First-principles data

r²SCAN run on FeSi-type RuSi [P2_13, no. 198] finished: G-modulus = 114 GPa, Young's modulus = 291 GPa
r²SCAN run on trigonal Cd2Zn3O5 [P3m1, no. 156] finished: site magnetic moment (max.) = 0.25 μB, net magnetization = 0.01 T, Fermi-level spin polarization magnitude = 62 %, energy of the lowest non-ferromagnetic order relative to the ferromagnetic state = 22 meV per magnetic atom
r²SCAN run on SrGaS3 [Cmmm] finished: net spin moment = 0.00 μ_B/atom
r²SCAN run on trigonal BC3N [P3m1, no. 156] finished: net spin moment = 0.00 μ_B/atom
r²SCAN run on orthorhombic ZrOsB2 [Pnma, no. 62] finished: ρ = 10.89 g cm⁻³, energy relative to the most stable decomposition products = 58 meV atom⁻¹, crystal binding energy relative to isolated atoms = 7.29 eV/atom, density of states at the Fermi energy = 0.27 per eV per atom
r²SCAN run on orthorhombic MgIn2Ga [Amm2, no. 38] finished: ρ = 5.66 g cm⁻³, energy relative to the most stable decomposition products = 58 meV atom⁻¹, crystal binding energy relative to isolated atoms = 2.39 eV/atom, density of states at the Fermi energy = 0.33 per eV per atom
r²SCAN run on rhombohedral V3Mn3RuGa [R-3m, no. 166], (02-21) facet finished: γ_surf = 2.09 J/m²
r²SCAN run on orthorhombic HfZr2O6 [Pca2_1, no. 29] finished: net spin moment = 0.00 μ_B/atom